MnVPSb (#156), under an applied pressure of 2 GPa
functional: PBEsol
N(E) within ~0.2 eV of EF: 0.576 states/eV per atom
Fermi-surface average of vF: 2.234 10⁵ m/s
spin polarization ratio near the Fermi energy: -30.71 %
largest atomic spin magnetic moment: 1.992 Bohr magnetons

L12 CuNi3
functional: PBE
frequency of the lowest Γ-point optical mode (negative values denote imaginary frequencies): 168.8 1/cm

vacancy-ordered double perovskite Cs2PdI6, in the Rb2PdI6 lattice
functional: PBEsol
mean nearest-neighbour (NN) spacing: 2.954 Å
⟨dNN⟩ (Cs site, 12-fold coordination): 3.905 Å

CdCoS2 (#160)
functional: r2SCAN
calculated band gap Eg: 0.0 eV

Pt3NiSi4 (#6)
functional: PBEsol
calculated band gap Eg: 0.0 eV

Hg3S2Se (#119)
functional: PET-MAD-S 1.6 (machine-learned potential)
elastic tensor component C44: 19.63 GPa
ν_VRH: 0.387
longitudinal sound velocity vl (polycrystalline): 2.995 km s⁻¹
polycrystalline transverse sound velocity: 1.287 km s⁻¹
Debye temperature ΘD from the average sound velocity: 143.7 K

TiNbN2 (#187)
functional: SevenNet-l3i5 (machine-learned potential)
incompressibility: 285 GPa

B13Si2 (#166)
functional: PBE
incompressibility: 152 GPa